Calculated properties

Mg2PdPtSi4Sr2 [C222] was studied in PET-OMat-S (machine-learned potential), where its ΔHf equals -0.59 eV/atom.
Within PBEsol, K2PtSe2 [Immm] (on the lattice of K2PtS2) is found to have a static dielectric constant of 8.8.
BiK2Na [F-43m] was studied in LDA, where its V/N equals 31.8 Å3/atom.
Within TPSS, RhTi [Cmmm] is found to have a calculated band-gap energy of 0.00 eV. In experiments on RhTi (phase not stated), the band gap is 0 eV (a metal, no gap).
Within PBEsol, Ca2GeSe4Sn [P2/m] (-2.25% biaxial strain in the (001) plane) is found to have a V/N of 24.5 Å3/atom.
AlCuMg [I4mm] was studied in r2SCAN, where its mean density of states in a window of roughly ±0.2 eV centred on EF equals 0.296 states/eV per atom, its average electron speed at the Fermi level equals 10.09 10⁵ m/s, its free-carrier plasma energy averaged over all directions equals 7.649 eV, its Drude ħω_p (ab-plane component) equals 7.412 eV, its intraband plasma frequency ωp (E ∥ c) equals 8.102 eV and its bulk resistivity × MFP, directional mean equals 9.597 10⁻¹⁶ Ω m².
Within r2SCAN, AlRhTaZn [F-43m] is found to have a V/N of 14.9 Å3/atom.
Within r2SCAN+SOC, AsGeLa2Pd2 [P-6m2] (at 2 GPa) is found to have a V/N of 22.3 Å3/atom.